Calculated properties

SrNiF6 (R-3m) was studied in DFT-LDA, where its energy of formation equals -2.6 eV/atom.
Mg2ScSn (P4/mmm) (at 4 GPa) was studied in r²SCAN (remark: without LO-TO splitting), where its top optical phonon equals 300 cm-1.
Within r²SCAN, Hf3Ag (P4/mmm) is found to have a density of 12.84 g/cm³, a mean distance to the nearest neighbour of 3.030 Å, a lattice constant a of 3.159 Å, a lattice constant c of 8.339 Å and a mean distance from the Ag site to its 12 nearest neighbours of 3.056 Å.
ordered K1.5Li1.5P (R-3m) was studied in GGA-PBEsol, where its volume equals 26 Å³/atom.
Within r²SCAN, IrNiSi4 (R-3m) is found to have a volume of 14 Å³/atom.
Within DFT-LDA, BeCa2O3 (Imm2) is found to have a mean electron mass of 1.00 m_e.
SrCaO2 (I41/amd) was studied in vdW-DF-C09, where its bulk modulus equals 110 GPa.
BiAlO3 (Cm) was studied in GGA-PBEsol, where its volume equals 12 Å³/atom.
Within revPBE0+SOC, Cd4Zn3Se7 (R3m) is found to have a theoretical smallest direct gap of 2.224 eV.
Within rVV10, NiFBr (P2_1/m) is found to have a net moment of 0.7 μB/atom.
Within HSE06+D3(BJ), MgPb2I6 (C2/m) (-3% uniaxial strain along [010]) is found to have a theoretical smallest direct gap of 3.194 eV, an energy relative to the unstrained cell of 3.102 meV/atom and a uniaxial stress, positive in tension of -0.893 GPa.
Within r²SCAN, V2AlC MAX phase (P6_3/mmc) (-3% uniaxial strain along [11-20]) is found to have a density of states within about 0.2 eV of the Fermi level of 0.519 states/eV per atom, an energy relative to the unstrained cell of 11.09 meV/atom and a uniaxial stress, positive in tension of -10.03 GPa.
BaAsF (Cmcm) (-1% biaxial strain in the (001) plane) was studied in r²SCAN, where its lattice constant a equals 4.467 Å, its lattice constant b equals 14.60 Å, its lattice constant c equals 4.348 Å, its density equals 5.417 g/cm³, its mean distance to the nearest neighbour equals 2.590 Å and its shortest distance from F to its first shell of neighbours equals 2.639 Å.
Within PET-OMat-S+D3(BJ) (machine-learned potential), Cd2Sn2BiAs3 (C2) is found to have an energy of formation of 0.0 eV/atom.
Within TM, Gd3CuO6 (P-1) is found to have a net moment of 2.1 μB/atom.
Ti6Al2N (Fm-3m) was studied in DFT-LDA, where its energy of formation equals -0.8 eV/atom.
Within r²SCAN, CdAsS2Br (C2/m) is found to have a mean electron mass of 0.40 m_e.
Li2Au2TiS4 (I-42m) was studied in PBEsol+DMFT, where its largest lasting moment of a d shell in the paramagnet equals 0.059 μB and its largest instantaneous moment of a d shell equals 1.510 μB.
Y2MgAl (P4/mmm) was studied in GGA-PBEsol, where its energy of formation equals -0.3 eV/atom.
CdI2-type VI2 (+1.5% uniaxial strain along [1-100]) was studied in r²SCAN+rVV10, where its volume equals 32 Å³/atom.
RbNaMgCl4 (I4mm) was studied in GGA-PBEsol, where its hole mass (harmonic mean over directions) equals 2.127 m_e.
Ni3Sn-type Ti3In was studied in DFT-LDA, where its volume equals 17 Å³/atom.
Within GGA-PBEsol, Mg2NiCu3 (R-3m) is found to have an energy of formation of -0.2 eV/atom.
Within PET-OMat-S (machine-learned potential), InGa5N5Sb (P3m1) (remark: doubtful: the cell is unstable against strain in DFT) is found to have an elastic constant C11 of 184.9 GPa, an elastic constant C12 of 61.95 GPa, an elastic constant C13 of 1.80 GPa, an elastic constant C33 of 24.28 GPa and an elastic constant C44 of -0.90 GPa.